{"formula": "In-Ga-Zn oxide (amorphous, 2:3:1 metal atomic ratio)", "case": "O atom (bonded to 1 In and 2 Ga at 1.86 to 2.08 Å), non-defective cell, melt-quench realization 3", "xc": "LAK on r2SCAN geometries", "remark": "such values missed their lab check; a learned potential made the glass", "C_Q(¹⁷O) [MHz]": 3.96}
{"formula": "gaseous BH(NEtMe)", "case": "name: (ethylmethylamido)hydridoboron", "xc": "binary-encounter-Bethe (BEB) theory on G0W0 levels//ωB97X-D3(BJ)", "remark": "not checked against measurements", "electron kinetic energy at the ionisation cross-section peak (E_peak) [eV]": 72}